Calculated properties

HSE06, with r²SCAN's spin-orbit correction gives the mercury zinc telluride HgZn₂Te₃ (space group Imm2) (wavelength: 670, thickness: 2500, diameter: 30, bias: 5, gap: HSE06, bands: hse06) a calculated photodiode band gap of 1.04 eV. r2SCAN gives Sc5Ta2B12 (space group Immm) a cell volume per atom of 10.2 Å3/atom. r2SCAN predicts that the terbium zirconium selenide TbZrSe₂ (space group R-3m) has a density of 7.61 g/cm^3, a signed distance to the hull of all other phases (positive above) of 207 meV atom⁻¹ and a DOS(EF) of 0.42 per eV per atom. strained cells' levels (r²SCAN, without spin-orbit coupling) predicts that Cs₂NaNiPd₂RhTe₆ (space group C2/m) (temperature: 300, bands: hse06, carriers: holes, doping: 19) has a deformation potential E_def of the valence band of 1.6 eV. r²SCAN, for the best-conducting or the mean polarisation predicts that ordered IrSn₁.₇₅Ge₀.₂₅ (space group P-43m) (remark: above a zero of ε1 at 2.43 eV that is too damped to count) has a lowest plasmon energy ħω_p (highest-conductivity or averaged polarization) of 16.64 eV. r2SCAN gives the magnesium palladium boride MgPd₃B (space group Pnma) a bulk modulus K of 149 GPa. Meep, on r²SCAN+rVV10 with the gap of HSE06 gives SbOCl (space group P21/c) a wire-grid polarizer extinction ratio at 193 nm of 33.6 dB and a 193 nm transmittance as a wire-grid polarizer of 26 %. r2SCAN predicts that the barium tungsten carbide Ba₃WC₃ (space group P6₃) has a shear modulus G of 10 GPa and a modulus of elasticity in tension of 28 GPa. r2SCAN predicts that the (01-15) face of calcium yttrium hafnium nitride CaYHf₂N₄ (space group R-3m) has a surface energy of 1.65 J/m2. r²SCAN+U predicts that the bismuth titanium oxide Bi₄Ti₃O₁₂ (space group R-3) has a total magnetic moment per atom of 0.00 μ_B/atom. r2SCAN predicts that Ca₉Mg₂Si₂Te₇ (space group I4/mmm) (temperature: 300) has a mean κ_lat at 300 K with no phonon–isotope scattering (r2SCAN phonon BTE) of 3.77 W/(m K), a 4-phonon to total scattering rate ratio for heat-carrying modes (phonon BTE, r2SCAN, 300 K) of 13.2 % and a thermal-conductivity-weighted median phonon mean free path at 300 K from r2SCAN BTE calculations of 22.7 nm. r²SCAN+rVV10 gives LiAlSi₃As₄ (space group Pmc2₁) a shear modulus G of 23 GPa and a modulus of elasticity in tension of 59 GPa. HSE06 predicts that Ca₂ScIn₂GaO₈ (space group P2₁/m) has a cell volume per atom of 11.8 Å3/atom. Meep, on r²SCAN+rVV10 with the gap of HSE06 gives zinc-blende MgTe a wire-grid polarizer extinction ratio at 193 nm of 27.8 dB and a 193 nm transmittance as a wire-grid polarizer of 28 %. r2SCAN predicts that the (101) face of magnesium mercury cadmium sulfide Mg₂HgCdS₄ (space group P-42m) has a surface energy of 0.51 J/m2. r2SCAN gives the hafnium nitride HfN (space group P6₃/mmc) a lowest Γ-point optical vibrational wavenumber of 51 1/cm and a highest Γ-point phonon frequency without LO–TO splitting of 568 1/cm.